formula, case, functional, remark, result
an isolated pair of neutral Sc and In atoms, "lowest electronic state found, spin-unrestricted", scalar-relativistic r2SCAN, the basis may hold a barely bound electron too tightly, net number of unpaired spins at a separation of 0.25 Å 2
an isolated pair of neutral Sc and Ba atoms, "lowest electronic state found, spin-unrestricted", scalar-relativistic LDA, unlike r2SCAN's, net number of unpaired spins at a separation of 0.4 Å 3; net number of unpaired spins at a separation of 2 Å 1; net number of unpaired spins at a separation of 2.2 Å 1